First-principles data

1. amorphous HfO2 with 6.7 F per nm², surface O atom (bonded to 2 Hf, and to O of the adsorbate; 2.3 Å below the adsorbate-free surface's top heavy atom) beside adsorbed atomic O, coverage 0.84 per nm²: r2SCAN on r2SCAN+rVV10 geometries (remark: one small patch, and a learned potential made the glass; the surface is metastable, as it has a lower form; a bond of the surface opens) Bader charge on O in the ground state -0.66 e